At the RPBE level, a single Sb adatom at a square-microfacet (A-type) step on the Os(0001) surface (remark: not checked against measurements) shows an adatom adsorption energy at the lower step edge, referenced to the isolated atom (negative if bound) of -4.885 eV. According to r²SCAN+rVV10, a stepped Au(100) surface with a single Ag adatom at a close-packed step (remark: this method missed its lab check on metal adatoms) has an adatom adsorption energy at the lower step edge, referenced to the isolated atom (negative if bound) of -3.152 eV. According to r²SCAN+rVV10, a single In adatom at an A step (with a square microfacet) of Ir(111) (remark: this method missed its lab check on metal adatoms) has an adatom adsorption energy at the lower step edge, referenced to the isolated atom (negative if bound) of -4.910 eV. According to r²SCAN+rVV10, an isolated Co adatom at the B-type step (triangular microfacet) on Ag(111) (remark: this method missed its lab check on metal adatoms) has an adatom adsorption energy at the lower step edge, referenced to the isolated atom (negative if bound) of -3.328 eV.